Simulation summary

Calculations on an ordered monolayer of the phosphonic acid C6H7O3P (R-PO(OH)2 → RPO3H* + ½ H2, R = phenyl) on bare Cu(110) (3.19 molecules per nm², 2 per cell) with rev-vdW-DF2 yield an average number of bonds to the surface of 3 per molecule and a mean d(O_mol–Cu_surf) of 2.07 Å.
With rev-vdW-DF2, we obtain for an ordered monolayer of the silanetriol C7H10O3Si (O-H* + R-Si(OH)3 → O-Si(OH)2R* + H2O, R = benzyl) on hexagonal 4H-SiC(0001) with one OH per top-layer Si (4.07 × 10¹⁴ molecules/cm², 2 per cell) (remark: on the hexagonally stacked one of this polytype's two terraces; the silanes aren't cross-linked) an average number of bonds to the surface of 1 per molecule and a mean d(Si_mol–O_surf) of 1.66 Å.
With rev-vdW-DF2, we obtain for an ordered monolayer of the phosphonic acid C6H7O3P (R-PO(OH)2 → RPO3* + H2, R = phenyl) on pristine (111) facet of Ag (3.97 × 10¹⁴ molecules/cm², 2 per cell) an average number of bonds to the surface of 5.5 per molecule and a mean d(O_mol–Ag_surf) of 2.35 Å.
With rev-vdW-DF2, we obtain for an ordered monolayer of the alkene C9H10 (Si-H* + R-CH=CH2 → Si-CH2CH2R*, R = benzyl) on Si(111), with one H on each top Si atom (3.13 molecules per nm², 2 per cell) an average number of bonds to the surface of 1 per molecule and a mean d(C_mol–Si_surf) of 1.92 Å.
With rev-vdW-DF2, we obtain for an ordered monolayer of the thiol C6H6S (R-SH → RS* + H*, R = phenyl, H* on a surface anion) on bare RuO2(110) (2.55 molecules per nm², 1 per cell) (remark: r2SCAN+rVV10's magnetism here may be an artefact; without spin, though the layer may be magnetic) an average number of bonds to the surface of 1 per molecule and a S_ads–Ru_surf bond distance of 2.28 Å.
With rev-vdW-DF2, we obtain for an ordered monolayer of the carboxylic acid C13H10O2 (R-COOH → RCOO* + H*, R = biphenyl-4-yl, H* on a surface anion) on bare wurtzite ZnO(10-10) (2.39 molecules per nm², 2 per cell) an average number of bonds to the surface of 2 per molecule and a mean d(O_mol–Zn_surf) of 2.01 Å.
Calculations on an ordered monolayer of the phosphonic acid C6H2F5O3P (R-PO(OH)2 → RPO3H* + H*, R = pentafluorophenyl, H* on a surface anion) on adsorbate-free monoclinic HfO₂(001) surface (1.9 × 10¹⁴ molecules/cm², 1 per cell) with rev-vdW-DF2 (remark: protons moved, so the layer isn't quite the equation's product; includes a rearrangement of the surface; the reference surface relaxed to a lower form) yield an average number of bonds to the surface of 4 per molecule and a mean d(O_mol–Hf_surf) of 2.22 Å.
Calculations on an ordered monolayer of the phosphonic acid C6H2F5O3P (R-PO(OH)2 → RPO3H* + ½ H2, R = pentafluorophenyl) on pristine (111) facet of Ir (3.14 × 10¹⁴ molecules/cm², 2 per cell) with rev-vdW-DF2 yield an average number of bonds to the surface of 2.5 per molecule and a mean d(O_mol–Ir_surf) of 2.24 Å.
Calculations on an ordered monolayer of the phosphonic acid C12H11O3P (R-PO(OH)2 → RPO3H* + ½ H2, R = biphenyl-4-yl) on bare Pt(111) (4.28 molecules per nm², 2 per cell) with rev-vdW-DF2 yield an average number of bonds to the surface of 2 per molecule and a mean d(O_mol–Pt_surf) of 2.17 Å.
Calculations on an ordered monolayer of the phosphonic acid C6H7O3P (R-PO(OH)2 → RPO3H* + ½ H2, R = phenyl) on bare (110) surface of RuAl (3.19 × 10¹⁴ molecules/cm², 2 per cell) with rev-vdW-DF2 (remark: r2SCAN+rVV10's magnetism here may be an artefact; a ring has leant over, and binds through its carbons) yield an average number of bonds to the surface of 6.5 per molecule, a mean d(O_mol–Al_surf) of 1.87 Å, a mean d(C_mol–Ru_surf) of 2.27 Å, a mean d(C_mol–Al_surf) of 2.31 Å and an O_ads–Ru_surf bond distance of 2.32 Å.
Calculations on an ordered monolayer of the thiol C12H10S (R-SH → RS* + ½ H2, R = biphenyl-4-yl) on bare (110) surface of NiAl (4.33 × 10¹⁴ molecules/cm², 2 per cell) with rev-vdW-DF2 yield an average number of bonds to the surface of 3 per molecule, a mean d(S_mol–Ni_surf) of 2.26 Å and a mean d(S_mol–Al_surf) of 2.48 Å.